First-principles data

## ordered Mg<sub>0.5</sub>Cd<sub>0.5</sub>SnPAs (space group P1), +1.5% [100] uniaxial strain
DFT (PBEsol) results
volume per atom: 26.4 Å³/atom

## MnPtNi<sub>4</sub> (space group Cmmm), +1.5% [100] uniaxial strain
DFT (PBEsol) results
density of states N(E) averaged over approximately E<sub>F</sub> ± 0.2 eV: 1.055 states/eV per atom
spin polarization near the Fermi level: -32.12 %
largest local spin magnetic moment μ<sub>spin</sub>: 3.290 μB
strain-induced change in total energy: 1.515 meV per atom
uniaxial normal stress (compression negative): 2.790 GPa

## BiRhCl<sub>6</sub> (space group C2), using the BiRhBr<sub>6</sub> cell parameters
HSE06+D3(BJ) results
theoretical E<sub>g</sub>^dir: 2.946 eV

## BaCdCu (space group P-6m2)
BLYP results
density of states N(E) averaged over approximately E<sub>F</sub> ± 0.2 eV: 0.668 states/eV per atom
Fermi velocity averaged over the Fermi surface: 5.494 10⁵ m/s
Hill shear modulus: 13.37 GPa
Hill Young's modulus E<sub>H</sub>: 35.87 GPa
C<sub>11</sub>: 64.02 GPa
C<sub>12</sub>: 40.27 GPa